First-principles data

Crystal	Space group	System	Method	Remark	Result	measured
(100)-oriented Zr2Zn surface	I4/mmm, No. 139	8.2 Å slab	GGA-PBE	-	⟨d_NN⟩ 2.922 angstrom; slab thickness between the outermost nuclei 6.917 angstrom; shortest interatomic distance 2.911 angstrom	-
diamond (C)	-	(111)-oriented surface, 10.3-Å-thick slab passivated with hydrogen	GGA-PBE	-	calculated direct band gap 2.755 eV	bulk C (diamond, Fd-3m): smallest direct gap = 7.5 eV (approximate)
(010)-oriented Li2TaNbO6 surface	Amm2, No. 38	9.8 Å slab	GGA-PBE	-	valence band maximum below the vacuum level 7.37 eV	-
WS2	-	neutral W vacancy in a sheet, 36-atom cell	GGA-PBE	-	CBM depth below vacuum 5.37 eV	-
WSeTe	P6_3mc, No. 186	nanosheet, 3L	GGA-PBE	doubtful: the gap is so narrow that the bands may be crossed or inverted	calculated direct band gap 0.144 eV	-
Ti2CN	P4/mmm	(110) surface, 8.5 Å film	GGA-PBEsol	-	density of states N(E) averaged over approximately E_F ± 0.2 eV 0.244 states/eV per atom	-
In3GaP4	Cm, No. 8	-	GFN1-xTB (tight binding)	-	volume 25.3 Å3/atom	-
HfO2	-	(100) thin film, approximately 9 Å thick	GGA-PBEsol	-	valence band maximum below the vacuum level 5.03 eV	-
Pt2Pd2GeSi3	Pm, No. 6	Au atom occupying a Pt lattice site (next to 3 Ge, 4 Pd and 3 Si), Au doping level: 12.5%	GGA-PBEsol	-	density of states N(E) averaged over approximately E_F ± 0.4 eV 0.278 states/eV per atom	-
Fe2AlGaF10	C2/m, No. 12	-	GGA-PBE	doubtful	mean interatomic distance between gallium and its 6 nearest neighbouring atoms 1.909 angstrom	-
AlIn3P2As2	Fmm2	-	SevenNet-l3i5 (machine-learned potential)	-	heat of formation -0.33 eV per atom	-
(110)-oriented NaCl surface	-	11.9 Å slab	revPBE	doubtful: it includes the strain energy of another functional's geometry	surface energy γ 0.23 J/m²	NaCl (Fm-3m): surface energy = 0.3 J/m² (in air, splitting)
(0001)-oriented A-type La2O3 surface	-	12.1 Å slab	HSE06@PBE	-	CBM depth below vacuum 0.98 eV	La2O3 (P-3m1): electron affinity = 1.9 eV
SnSiTe	P4/nmm, No. 129	-	rVV10	-	volume 26.6 Å3/atom	-
Y2ScGaN4	R-3m, No. 166	-	MACE-MPA-0 (machine-learned potential)	-	C44 82.52 GPa; Poisson's ratio from the Hill-averaged bulk and shear moduli 0.286	-
In4Al2N5P	Cm, No. 8	Zn atom occupying an Al lattice site (site 2 of 2), 1/4 substitution	LDA	doubtful	density of states N(E) averaged over approximately E_F ± 0.4 eV 0.044 states/eV per atom	-
4H-SiC	P63mc	(10-10) surface, 5.3 Å film, hydrogen-capped	HSE06@PBE	-	calculated direct band gap 4.214 eV	bulk SiC (cubic, F-43m): smallest direct gap = 6.0 eV (300 K)
In2PBr	Pmn21	-	LDA	without LO-TO splitting	highest optical phonon frequency at Γ 290 cm^-1	-
Co2Ni2HfZrSi4	C222, No. 21	-	GGA-PBE	doubtful: it includes the strain energy of another functional's geometry	formation energy referenced to the Cmmm phases of Co4HfZrSi4 and Ni4HfZrSi4 21.49 meV per atom	-
ScTaRuFe	P4mm, No. 99	-	SevenNet-l3i5 (machine-learned potential)	without LO-TO splitting	highest optical phonon frequency at Γ 254 cm^-1	-
W2B	I4/mcm, No. 140	neutral interstitial H, tungsten-rich, 24 atoms/cell	vdW-DF-cx	doubtful: it includes the strain energy of another functional's geometry	defect formation enthalpy ΔH_f 0.71 eV	-
MgZnS2	P-4m2, No. 115	-	GW (G0W0@PBE)	-	calculated bandgap energy 3.84 eV	-
Sb2SeTe2	R3m	sheet, 1 layer	PBE+D3(BJ)	doubtful	CBM depth below vacuum 4.54 eV	-
NbWS4	Cm, No. 8	nanosheet, 2L	LDA	-	work function φ 6.21 eV	-